At the r2SCAN level, orthorhombic ZnBrCl (space group I212121) shows a magnetic moment per atom of 0.00 μ_B/atom.